Calculated properties

## silicon (space group Fd-3m), ordered substitutional alloy with C occupying 1/16 of the Si sites, charge-neutral Si<sub>15</sub>C cell with F-43m symmetry, under [111] uniaxial tensile stress, remaining stresses zero
RPBE results
remark: the structure may change to another form before the highest stress
true stress at 22.5% tensile strain: 14.3 GPa
true stress at 25% tensile strain: 13.4 GPa